DFT results

[PET-OMAD-S+D3(BJ) (machine-learned potential)] AlGaS3 (R3m, no. 160): atomic volume = 17.4 Å³ per atom
[TM] HfTiO4 (Cmmm, no. 65): theoretical minimum direct energy gap = 2.310 eV